DFT results

formula; symmetry; functional; remark; net magnetic moment μ [μ_B/atom]
tetragonal V2TeO6; P42/mnm, no. 136; HSE06; -; 0.00
SrPt4As6; C2/c; r2SCAN; -; 0.00
triclinic Sr16Cu7CoO28; P1, no. 1; r²SCAN+U; the magnetic order is undecided; 0.04
cubic Y7HfPd8Bi8; F-43m, no. 216; r2SCAN; -; 0.00
tetragonal CrTiNbO6; P42nm, no. 102; r²SCAN+U; -; 0.00
tetragonal TaRh5Ga4; P4/mmm, no. 123; r2SCAN; -; 0.00
orthorhombic Tb2Co2Al; Immm, no. 71; r2SCAN; 4f moments left out; 0.00
trigonal NaZr3Te6; P-31m, no. 162; r²SCAN+rVV10; -; 0.00